An O atom (bonded to 1 In, 2 Ga and 1 Zn; 3.66 Å from the defect) at an O vacancy (charge +2; the missing O was bonded to 2 In and 2 Zn; nearest metals Zn at 2.1 Å, In at 2.3 Å, In at 2.4 Å, Zn at 2.6 Å and Ga at 3.2 Å) in amorphous InGaZnO4 (a-InGaZnO4) was studied in HSE06 on r2SCAN geometries (remark: such values missed their lab check; a learned potential made the glass), where its oxygen-17 quadrupolar coupling C_Q equals 3.29 MHz.